At the a collision-limit estimate on ωB97M(2)//PBE0-D3(BJ) level, the gas-phase reaction Ti(NH2)(OMe)3 → Ti(NH2)(OMe)2 + OMe (remark: not checked against measurements) shows a log10 of the upper-bound first-order rate constant (s⁻¹) in the high-pressure limit at 200 °C of -24.7, a log10 of the upper-bound first-order rate constant (s⁻¹) in the high-pressure limit at 300 °C of -17.1 and a log10 of the upper-bound first-order rate constant (s⁻¹) in the high-pressure limit at 400 °C of -11.7. According to a collision-limit estimate on CCSD(T)//PBE0-D3(BJ), the gas-phase reaction WCl2(OH)4 → WCl2(OH)3 + OH (remark: not checked against measurements) has a log10 of the upper-bound first-order rate constant (s⁻¹) in the high-pressure limit at 200 °C of -15.6, a log10 of the upper-bound first-order rate constant (s⁻¹) in the high-pressure limit at 300 °C of -9.7 and a log10 of the upper-bound first-order rate constant (s⁻¹) in the high-pressure limit at 400 °C of -5.6. According to a collision-limit estimate on PBE0-D3(BJ), the gas-phase reaction Ru(CO)4(PH3) → Ru(CO)3(PH3) + CO (remark: not checked against measurements) has a log10 of the upper-bound first-order rate constant (s⁻¹) in the high-pressure limit at 200 °C of 1.8, a log10 of the upper-bound first-order rate constant (s⁻¹) in the high-pressure limit at 300 °C of 4.6 and a log10 of the upper-bound first-order rate constant (s⁻¹) in the high-pressure limit at 400 °C of 6.6. At the a collision-limit estimate on CCSD(T)//PBE0-D3(BJ) level, the gas-phase reaction Zr(NMe2)3(acac) → Zr(NMe2)3 + acac (acac: acetylacetonato) (remark: not checked against measurements) shows a log10 of the upper-bound first-order rate constant (s⁻¹) in the high-pressure limit at 200 °C of -34.9, a log10 of the upper-bound first-order rate constant (s⁻¹) in the high-pressure limit at 300 °C of -25.2 and a log10 of the upper-bound first-order rate constant (s⁻¹) in the high-pressure limit at 400 °C of -18.3. According to a collision-limit estimate on r²SCAN-D4//PBE0-D3(BJ), the gas-phase reaction Te(OSiMe3)2 → Te(OSiMe3) + OSiMe3 (remark: not checked against measurements) has a log10 of the upper-bound first-order rate constant (s⁻¹) in the high-pressure limit at 200 °C of -10.4, a log10 of the upper-bound first-order rate constant (s⁻¹) in the high-pressure limit at 300 °C of -5.0 and a log10 of the upper-bound first-order rate constant (s⁻¹) in the high-pressure limit at 400 °C of -1.2. At the a collision-limit estimate on PBE0-D3(BJ) level, the gas-phase reaction InH2Et → InHEt + H (remark: not checked against measurements) shows a log10 of the upper-bound first-order rate constant (s⁻¹) in the high-pressure limit at 200 °C of -14.8, a log10 of the upper-bound first-order rate constant (s⁻¹) in the high-pressure limit at 300 °C of -9.3 and a log10 of the upper-bound first-order rate constant (s⁻¹) in the high-pressure limit at 400 °C of -5.4. According to a collision-limit estimate on ωB97M(2)//PBE0-D3(BJ), the gas-phase reaction CH2Br2 → CH2Br + Br (remark: not checked against measurements) has a log10 of the upper-bound first-order rate constant (s⁻¹) in the high-pressure limit at 200 °C of -12.9, a log10 of the upper-bound first-order rate constant (s⁻¹) in the high-pressure limit at 300 °C of -7.7 and a log10 of the upper-bound first-order rate constant (s⁻¹) in the high-pressure limit at 400 °C of -4.0. At the a collision-limit estimate on ωB97M(2)//PBE0-D3(BJ) level, the gas-phase reaction Sn(nPr)Cl3 → SnCl3 + nPr (remark: not checked against measurements) shows a log10 of the upper-bound first-order rate constant (s⁻¹) in the high-pressure limit at 200 °C of -11.9, a log10 of the upper-bound first-order rate constant (s⁻¹) in the high-pressure limit at 300 °C of -6.3 and a log10 of the upper-bound first-order rate constant (s⁻¹) in the high-pressure limit at 400 °C of -2.4. At the a collision-limit estimate on PBE0-D3(BJ) level, the gas-phase reaction BMe2(Me-amd) → BMe2 + Me-amd (Me-amd: N,N'-dimethylacetamidinato) (remark: not checked against measurements) shows a log10 of the upper-bound first-order rate constant (s⁻¹) in the high-pressure limit at 200 °C of -33.6, a log10 of the upper-bound first-order rate constant (s⁻¹) in the high-pressure limit at 300 °C of -24.2 and a log10 of the upper-bound first-order rate constant (s⁻¹) in the high-pressure limit at 400 °C of -17.6. At the a collision-limit estimate on ωB97M(2)//PBE0-D3(BJ) level, the gas-phase reaction Sn(NMe2)(OH)3 → Sn(OH)3 + NMe2 (remark: not checked against measurements) shows a log10 of the upper-bound first-order rate constant (s⁻¹) in the high-pressure limit at 200 °C of -8.7, a log10 of the upper-bound first-order rate constant (s⁻¹) in the high-pressure limit at 300 °C of -3.8 and a log10 of the upper-bound first-order rate constant (s⁻¹) in the high-pressure limit at 400 °C of -0.4. At the a collision-limit estimate on r²SCAN-D4//PBE0-D3(BJ) level, the gas-phase reaction ReCp(CO)2(thf) → ReCp(CO)2 + THF (thf: tetrahydrofuran) (remark: not checked against measurements) shows a log10 of the upper-bound first-order rate constant (s⁻¹) in the high-pressure limit at 200 °C of 4.9, a log10 of the upper-bound first-order rate constant (s⁻¹) in the high-pressure limit at 300 °C of 7.4 and a log10 of the upper-bound first-order rate constant (s⁻¹) in the high-pressure limit at 400 °C of 9.1. At the a collision-limit estimate on ωB97M-V//PBE0-D3(BJ) level, the gas-phase reaction Co(CO)2(NO)(thf) → Co(CO)2(NO) + THF (thf: tetrahydrofuran) (remark: not checked against measurements; spin-contaminated) shows a log10 of the upper-bound first-order rate constant (s⁻¹) in the high-pressure limit at 200 °C of 10.6, a log10 of the upper-bound first-order rate constant (s⁻¹) in the high-pressure limit at 300 °C of 12.0 and a log10 of the upper-bound first-order rate constant (s⁻¹) in the high-pressure limit at 400 °C of 13.0. According to a collision-limit estimate on PBE0-D3(BJ), the gas-phase reaction TaCl4(OSiH3) → TaCl3(OSiH3) + Cl (remark: not checked against measurements) has a log10 of the upper-bound first-order rate constant (s⁻¹) in the high-pressure limit at 200 °C of -23.9, a log10 of the upper-bound first-order rate constant (s⁻¹) in the high-pressure limit at 300 °C of -16.7 and a log10 of the upper-bound first-order rate constant (s⁻¹) in the high-pressure limit at 400 °C of -11.7. At the a collision-limit estimate on r²SCAN-D4//PBE0-D3(BJ) level, the gas-phase reaction AlCl2(hmds) → AlCl2 + hmds (hmds: bis(trimethylsilyl)amido) (remark: not checked against measurements) shows a log10 of the upper-bound first-order rate constant (s⁻¹) in the high-pressure limit at 200 °C of -28.3, a log10 of the upper-bound first-order rate constant (s⁻¹) in the high-pressure limit at 300 °C of -19.8 and a log10 of the upper-bound first-order rate constant (s⁻¹) in the high-pressure limit at 400 °C of -13.8. According to a collision-limit estimate on PBE0-D3(BJ), the gas-phase reaction InI → In + I (remark: not checked against measurements; spin-orbit coupling is treated only roughly) has a log10 of the upper-bound first-order rate constant (s⁻¹) in the high-pressure limit at 200 °C of -19.9, a log10 of the upper-bound first-order rate constant (s⁻¹) in the high-pressure limit at 300 °C of -14.0 and a log10 of the upper-bound first-order rate constant (s⁻¹) in the high-pressure limit at 400 °C of -9.8. At the a collision-limit estimate on ωB97M(2)//PBE0-D3(BJ) level, the gas-phase reaction AsEt3 → AsEt2 + Et (remark: not checked against measurements) shows a log10 of the upper-bound first-order rate constant (s⁻¹) in the high-pressure limit at 200 °C of -9.5, a log10 of the upper-bound first-order rate constant (s⁻¹) in the high-pressure limit at 300 °C of -4.3 and a log10 of the upper-bound first-order rate constant (s⁻¹) in the high-pressure limit at 400 °C of -0.7. At the a collision-limit estimate on r²SCAN-D4//PBE0-D3(BJ) level, the gas-phase reaction Y(vinyl)Cl2 → YCl2 + vinyl (remark: not checked against measurements) shows a log10 of the upper-bound first-order rate constant (s⁻¹) in the high-pressure limit at 200 °C of -17.3, a log10 of the upper-bound first-order rate constant (s⁻¹) in the high-pressure limit at 300 °C of -11.0 and a log10 of the upper-bound first-order rate constant (s⁻¹) in the high-pressure limit at 400 °C of -6.6. At the a collision-limit estimate on ωB97M-V//PBE0-D3(BJ) level, the gas-phase reaction AlMe2(NHMe) → AlMe2 + NHMe (remark: not checked against measurements) shows a log10 of the upper-bound first-order rate constant (s⁻¹) in the high-pressure limit at 200 °C of -28.9, a log10 of the upper-bound first-order rate constant (s⁻¹) in the high-pressure limit at 300 °C of -20.6 and a log10 of the upper-bound first-order rate constant (s⁻¹) in the high-pressure limit at 400 °C of -14.8. According to a collision-limit estimate on ωB97M-V//PBE0-D3(BJ), the gas-phase reaction Pt(iPr-amd)2 → Pt(iPr-amd) + iPr-amd (iPr-amd: N,N'-diisopropylacetamidinato) (remark: not checked against measurements) has a log10 of the upper-bound first-order rate constant (s⁻¹) in the high-pressure limit at 200 °C of -26.0, a log10 of the upper-bound first-order rate constant (s⁻¹) in the high-pressure limit at 300 °C of -17.6 and a log10 of the upper-bound first-order rate constant (s⁻¹) in the high-pressure limit at 400 °C of -11.7. According to a collision-limit estimate on r²SCAN-D4//PBE0-D3(BJ), the gas-phase reaction SiPh(OMe)3 → Si(OMe)3 + Ph (remark: not checked against measurements) has a log10 of the upper-bound first-order rate constant (s⁻¹) in the high-pressure limit at 200 °C of -25.5, a log10 of the upper-bound first-order rate constant (s⁻¹) in the high-pressure limit at 300 °C of -17.6 and a log10 of the upper-bound first-order rate constant (s⁻¹) in the high-pressure limit at 400 °C of -12.1. At the a collision-limit estimate on CCSD(T)//PBE0-D3(BJ) level, the gas-phase reaction RuCpMe(CO)2 → RuCp(CO)2 + Me (remark: not checked against measurements) shows a log10 of the upper-bound first-order rate constant (s⁻¹) in the high-pressure limit at 200 °C of -7.8, a log10 of the upper-bound first-order rate constant (s⁻¹) in the high-pressure limit at 300 °C of -3.2 and a log10 of the upper-bound first-order rate constant (s⁻¹) in the high-pressure limit at 400 °C of 0.1. According to a collision-limit estimate on ωB97M-V//PBE0-D3(BJ), the gas-phase reaction CuF2 → CuF + F (remark: not checked against measurements) has a log10 of the upper-bound first-order rate constant (s⁻¹) in the high-pressure limit at 200 °C of -23.2, a log10 of the upper-bound first-order rate constant (s⁻¹) in the high-pressure limit at 300 °C of -16.2 and a log10 of the upper-bound first-order rate constant (s⁻¹) in the high-pressure limit at 400 °C of -11.4. At the a collision-limit estimate on ωB97M-V//PBE0-D3(BJ) level, the gas-phase reaction Sr(OH)2 → Sr(OH) + OH (remark: not checked against measurements) shows a log10 of the upper-bound first-order rate constant (s⁻¹) in the high-pressure limit at 200 °C of -31.7, a log10 of the upper-bound first-order rate constant (s⁻¹) in the high-pressure limit at 300 °C of -23.2 and a log10 of the upper-bound first-order rate constant (s⁻¹) in the high-pressure limit at 400 °C of -17.3. At the a collision-limit estimate on r²SCAN-D4//PBE0-D3(BJ) level, the gas-phase reaction ZnH(NH2) → ZnH + NH2 (remark: not checked against measurements) shows a log10 of the upper-bound first-order rate constant (s⁻¹) in the high-pressure limit at 200 °C of -20.3, a log10 of the upper-bound first-order rate constant (s⁻¹) in the high-pressure limit at 300 °C of -13.8 and a log10 of the upper-bound first-order rate constant (s⁻¹) in the high-pressure limit at 400 °C of -9.2.